First-principles data

clean Cu(100), surface Cu atom (bonded to 8 Cu, and to C and Mo of the adsorbate; 0.1 Å above the adsorbate-free surface's top heavy atom; one of 4 alike) beside reacted Mo(CO)6 (split into C5MoO5 (on Cu) and CO (on Cu)), coverage 0.99 per nm²
functional: r2SCAN+rVV10
remark: other products may be lower
shortest Cu–Cu bond length: 2.50 Å
maximum Cu–Cu bond length: 2.57 Å
distance from surface Cu to the bonded C atom of the adsorbate: 2.26 Å
distance from surface Cu to the bonded Mo atom of the adsorbate: 2.71 Å